Computed values

ordered Ba0.125Ca0.875Pb2 (No. 6); PET-MAD-S 1.6 (machine-learned potential); Debye temperature from elastic constants: 111.4 K
(11-20)-oriented ordered K0.5Na0.5GeAs surface (No. 156), t_film = 7.6 Å; HSE03; conduction band minimum below the vacuum level: 2.4 eV
CuI2Br (No. 11); SevenNet-l3i5 (machine-learned potential); ΔE_f: -0.3 eV atom⁻¹
Al7P6As (No. 160), neutral P vacancy defect (Vac_P) (site 5 of 6), 56-atom supercell; TASK; calculated E_LUMO − E_HOMO: 0.000 eV
TiPt9Pd2 (No. 123), In dopant on a Pd site (In_Pd), 1 out of 4; PET-MAD-S 1.6 (machine-learned potential); substitution energy: -1.6 eV
(11-20)-oriented ordered Sc2Ga0.5Al0.5N surface (No. 187), t_film = 8.0 Å; r²SCAN+SOC; DOS within ~0.2 eV of E_F: 0.607 states/eV per atom
Na4H4Cl5F3 (Cm); DFT-LDA (remark: doubtful: it includes the strain energy of another functional's geometry); ΔE_f: -1.7 eV atom⁻¹
AgGaGeSe4 (No. 82), Ni dopant on a Ga site (Ni_Ga), 1 out of 5; MS0; total spin moment per cell: 3 μ_B; maximum local spin moment: 1.487 μ_B
Ba2P7I (P21/m), neutral Ba vacancy (next to 1 I and 10 P), 40-atom cell; r2SCAN meta-GGA (remark: doubtful: the moment doesn't fit the electron count, so bands are partly filled on this k-mesh); total spin moment per cell: 1 μ_B; maximum local spin moment: 0.114 μ_B
UWC2 (Pnma), (001) surface, 11.0 Å film; HSE06 hybrid DFT; DOS within ~0.2 eV of E_F: 0.392 states/eV per atom
(100)-oriented ScNiP surface (No. 62), t_film = 12.5 Å; DFT (PBEsol); workfunction: 4.7 eV
ordered Na0.5Li0.5VSe1.25S0.75 (No. 8); r²SCAN+D3(BJ) (remark: doubtful: it includes the strain energy of another functional's geometry); ΔE_f: -1.2 eV atom⁻¹
K2CdSnS4 (C2), I substituting for S (site 2 of 2), 4.17% I; r²SCAN0; calculated E_LUMO − E_HOMO: 2.117 eV; total spin moment per cell: 1 μ_B; maximum local spin moment: 0.274 μ_B
(11-20)-oriented Co3Pd2Ni3 surface (No. 160), t_film = 6.4 Å; r2SCAN meta-GGA; surface energy σ: 2.0 J/m2
(100)-oriented MoRuGe4 surface (No. 11), t_film = 6.3 Å; DFT (PBEsol); workfunction: 4.6 eV
Ag7Cu3 (No. 123); r²SCAN+SOC; calculated band-gap energy: 0.0 eV
(100)-oriented MnNi2Zn surface (No. 139), t_film = 7.5 Å; DFT (PBEsol); workfunction: 4.6 eV
La2PdAl6 (P-3m1), (10-10) surface, 15.7 Å film; HSE06 hybrid DFT; DOS within ~0.2 eV of E_F: 0.452 states/eV per atom
(11-20)-oriented CoAg2Cu surface (No. 160), t_film = 8.1 Å; r2SCAN meta-GGA; calculated band-gap energy: 0.0 eV
Sb2Se3 (antimony triselenide) (No. 11), (010) surface plane, t_film = 6.0 Å; SOGGA (remark: doubtful: it includes the strain energy of another functional's geometry); surface energy σ: 0.5 J/m2
V2AlN (R-3m), neutral V-on-Al antisite, 28-atom cell, from the pure elements; r2SCAN meta-GGA; formation enthalpy: -0.4 eV
MgMn5O8 (No. 119); SCAN (remark: not the ground state); maximum local spin moment: 4.433 μ_B
ordered Hf0.5Ti0.5NbO4 (No. 5), neutral O vacancy defect (Vac_O) (next to 2 Nb and 1 Ti), 36-site supercell, all Δμ = 0 relative to the elemental phases; DFT (PBEsol) (remark: doubtful); formation enthalpy: 4.3 eV
Ba2GeP2 (No. 14), In dopant on a Ge site (In_Ge), 1 out of 8; r2SCAN meta-GGA; substitution energy: 0.5 eV
(100)-oriented CsAlTe2 surface (No. 140), t_film = 13.5 Å; HSE06 hybrid DFT; ionisation energy: 5.7 eV
CoNiCu4 (P3m1), (11-20) surface, 3.7 Å film; DFT (PBEsol); magnetic moment per atom: 0.4 μB/atom
Cd3AsI3 (No. 6), Zn dopant on a Cd site (Zn_Cd) (site 3 of 3), 1 out of 12; DFT (PBEsol); calculated width of the largest electronic gap close to E_F: 1.000 eV; calculated E_LUMO − E_HOMO: 1.000 eV
Nb3S (No. 223); GFN1-xTB (tight binding); DOS within ~0.4 eV of E_F: 2.551 states/eV per atom
Ba2LaYSe4 (No. 10), neutral Ba vacancy defect (Vac_Ba) (site 2 of 2), 32-site supercell, all Δμ = 0 relative to the elemental phases; DFT (PBEsol); formation enthalpy: 2.2 eV
Mg3BN3 (P63/mmc), Nb substituting for Mg (3-fold site), 1 in 24; PBEsol+DMFT; maximum dynamically screened moment of a d shell in the paramagnetic state: 1.665 μ_B; maximum short-time (τ = 0) d-shell moment: 2.081 μ_B
TiSnPtS6 (No. 8), two-dimensional (2D) nanosheet, 2L; rVV10 (remark: doubtful); conduction band minimum below the vacuum level: 5.4 eV
In2Au2Sn (No. 164), Li dopant on an Au site (Li_Au), 1 out of 12; HSE12s; DOS within ~0.4 eV of E_F: 0.333 states/eV per atom